Simulation summary

Crystal & Symmetry & Case & Method & Remark & Result \\
\hline
rhombohedral Ba$_{4}$O$_{12}$Ru$_{3}$Ti & R$\bar{3}$m & - & r²SCAN & doubtful: the average over energy may be far from the value at the Fermi level itself, and can even change the other way & density of states within about 0.4 eV of the Fermi level 0.296 states/eV per atom; spin polarisation near the Fermi level -51.69 % \\
cubic Nb$_{15}$Ti & Pm$\bar{3}$m & under biaxial strain of +2.4% in the (110) plane, other dimensions fixed & HSE06 & - & density of states within about 0.4 eV of the Fermi level 1.251 states/eV per atom; energy relative to the unstrained cell 22.06 meV/atom; mean in-plane stress, positive in tension 7.765 GPa \\
orthorhombic Ag$_{3}$Cd & Pnma & - & r²SCAN & - & density of states within about 0.4 eV of the Fermi level 0.270 states/eV per atom; energy relative to the Pm-3m structure 8.86 meV/atom \\
orthorhombic Cd$_{5}$FeZr$_{6}$ & Immm & - & r2SCAN+SOC & - & density of states within about 0.4 eV of the Fermi level 0.694 states/eV per atom \\
tetragonal InScYZn & P4/nmm & - & PBEsol & - & density of states within about 0.4 eV of the Fermi level 0.682 states/eV per atom; energy relative to the F-43m order -11.66 meV/atom \\
tetragonal Br$_{6}$CsRuTl & P4$_{2}$/mmc & - & r²SCAN & doubtful: the run may have ended in a false, metastable or unconverged electronic or spin state & density of states within about 0.4 eV of the Fermi level 0.427 states/eV per atom; spin polarisation near the Fermi level -99.69 %; largest spin moment on one atom 1.468 μB; energy relative to the F-43m order -2.318 meV/atom \\
hexagonal Ge$_{3}$Y$_{5}$ & P6$_{3}$/mcm & - & PBEsol & - & density of states within about 0.4 eV of the Fermi level 0.641 states/eV per atom \\
cubic CoGaRuZr & F$\bar{4}$3m & - & r²SCAN & - & density of states within about 0.4 eV of the Fermi level 0.217 states/eV per atom \\
rhombohedral Al$_{9}$CoMoRu & R3 & - & r²SCAN & - & density of states within about 0.4 eV of the Fermi level 0.311 states/eV per atom; spin polarisation near the Fermi level -41.96 %; largest spin moment on one atom 1.322 μB \\
monoclinic Ni$_{6}$Rh$_{3}$TaV$_{2}$ & C2/m & (100) biaxial strain, ε = +4.5% & HLE17 & - & density of states within about 0.4 eV of the Fermi level 1.035 states/eV per atom \\
orthorhombic Y$_{5}$Zn$_{6}$Zr & Immm & - & r2SCAN+D3(BJ) & - & density of states within about 0.4 eV of the Fermi level 0.773 states/eV per atom \\
orthorhombic ordered NiAl$_{0.5}$In$_{0.5}$ & Pmma & strained +3.6% in shear between [010] and [100] & PBEsol & - & density of states within about 0.4 eV of the Fermi level 0.470 states/eV per atom; energy relative to the unstrained cell 3.131 meV/atom; shear stress 1.858 GPa \\
LaCuO3 & R-3c & - & AM05 & - & density of states within about 0.4 eV of the Fermi level 0.271 states/eV per atom \\
MnAu8Cu2 & C2/m & +0.75% biaxial strain in the (100) plane & r²SCAN & - & density of states within about 0.4 eV of the Fermi level 0.292 states/eV per atom; spin polarisation near the Fermi level -3.66 %; largest spin moment on one atom 4.373 μB; energy relative to the unstrained cell 0.644 meV/atom; mean in-plane stress, positive in tension 0.787 GPa \\
trigonal Mo$_{3}$NbSSe$_{7}$ & P3m1 & under biaxial strain of +1.6% in the (0001) plane, other dimensions fixed & GFN1-xTB (tight binding) & - & density of states within about 0.4 eV of the Fermi level 0.302 states/eV per atom \\
GeTe2 & P21/c & - & rev-vdW-DF2 & - & density of states within about 0.4 eV of the Fermi level 0.319 states/eV per atom \\
cubic IrMo$_{2}$NiSi$_{2}$ & F$\bar{4}$3m & under 8 GPa & AM05 & - & density of states within about 0.4 eV of the Fermi level 0.913 states/eV per atom \\
triclinic Nb$_{3}$Ta$_{10}$ & P$\bar{1}$ & - & PBEsol & - & density of states within about 0.4 eV of the Fermi level 1.323 states/eV per atom \\
monoclinic C$_{10}$H$_{4}$Bi$_{2}$S$_{2}$ & P2$_{1}$/c & - & rVV10 & - & density of states within about 0.4 eV of the Fermi level 0.107 states/eV per atom \\
Cr3PtN & P-4m2 & - & r²SCAN & - & density of states within about 0.4 eV of the Fermi level 0.677 states/eV per atom; largest spin moment on one atom 2.637 μB; orbital moment of the most magnetic element -0.010 μB \\
monoclinic Al$_{2}$B$_{6}$Cr$_{6}$Ga & C2/m & (100) biaxial strain, ε = +3% & r²SCAN & - & density of states within about 0.4 eV of the Fermi level 0.625 states/eV per atom; energy relative to the unstrained cell 26.47 meV/atom; mean in-plane stress, positive in tension 14.28 GPa \\
orthorhombic B$_{4}$CrV & Pmma & in the unit cell of VWB$_{4}$ & r²SCAN & - & density of states within about 0.4 eV of the Fermi level 0.357 states/eV per atom; spin polarisation near the Fermi level 20.16 %; shear modulus (Hill average) 189.3 GPa; Young's modulus (Hill average) 433.1 GPa; largest spin moment on one atom 2.322 μB; Poisson's ratio (Hill average) 0.144 \\
trigonal F$_{6}$MgMo & P$\bar{3}$1c & (0001) biaxial strain, ε = +1.6% & PBEsol & - & density of states within about 0.4 eV of the Fermi level 0.514 states/eV per atom; spin polarisation near the Fermi level 100 %; largest spin moment on one atom 1.248 μB; energy relative to the unstrained cell 1.018 meV/atom; mean in-plane stress, positive in tension 0.644 GPa \\
orthorhombic NbV$_{2}$W$_{9}$ & Immm & strained +5.4% in shear between [010] and [001] & HSE06 & - & density of states within about 0.4 eV of the Fermi level 0.352 states/eV per atom; energy relative to the unstrained cell 16.05 meV/atom; shear stress 5.971 GPa \\
trigonal C$_{2}$Ga$_{2}$NbZr$_{3}$ & P$\bar{3}$m1 & - & r²SCAN & - & density of states within about 0.4 eV of the Fermi level 0.337 states/eV per atom \\
monoclinic ordered Al$_{0.25}$Ga$_{0.75}$SnSe & Pm & - & HSE06 & - & density of states within about 0.4 eV of the Fermi level 0.175 states/eV per atom \\
tetragonal NbO$_{6}$TaV & P4$_{2}$nm & in the ferromagnetic phase & PBEsol & - & density of states within about 0.4 eV of the Fermi level 0.426 states/eV per atom; spin polarisation near the Fermi level 34.28 %; largest spin moment on one atom 1.611 μB \\
Ir21B6Sn2 & Fm-3m & at 5 GPa & PBEsol & - & density of states within about 0.4 eV of the Fermi level 0.648 states/eV per atom \\
orthorhombic Co$_{3}$NiPd$_{2}$ & Imma & - & PBEsol & doubtful: it relaxed to a cell whose proportions differ from the given one's by over 8% & density of states within about 0.4 eV of the Fermi level 1.183 states/eV per atom; spin polarisation near the Fermi level -72.11 %; largest spin moment on one atom 1.853 μB \\
tetragonal ClLaNb$_{2}$NiO$_{7}$ & P4/mmm & - & PBEsol & - & density of states within about 0.4 eV of the Fermi level 0.268 states/eV per atom; spin polarisation near the Fermi level -34.50 %; largest spin moment on one atom 0.473 μB \\
orthorhombic In$_{2}$O$_{4}$Ta & Imma & - & PBEsol & - & density of states within about 0.4 eV of the Fermi level 0.181 states/eV per atom \\
Sr3Ag2Zn2P4 & P-3m1 & +2.4% biaxial strain in the (10-10) plane & PBEsol & - & density of states within about 0.4 eV of the Fermi level 0.105 states/eV per atom; energy relative to the unstrained cell 9.005 meV/atom; mean in-plane stress, positive in tension 2.775 GPa \\